Simulation summary

Ca4As2O9 (P-3c1, trigonal) was studied in Boltzmann equation in the hybrid HSE06, where its relative coherence contribution to the lattice thermal conductivity at 300 K (BTE, HSE06) equals 27.44 %, its highest-to-lowest directional ratio of lattice thermal conductivity κ_l at 300 K obtained by solving the BTE with HSE06 equals 1.12, its HSE06-BTE phonon thermal conductivity at 300 K, minimised over all directions equals 2.41 W/m-K, its average frequency-normalised phonon broadening at 300 K at the HSE06 level equals 4.4 % and its κ_l,avg (HSE06, T = 300 K) equals 2.5 W/m-K.
Ga2Nd2Ge (Cmcm, orthorhombic) was studied in DFT (r2SCAN) (remark: 4f moments left out; the magnetic order is undecided), where its magnetization M equals 0.00 Bohr magnetons per atom.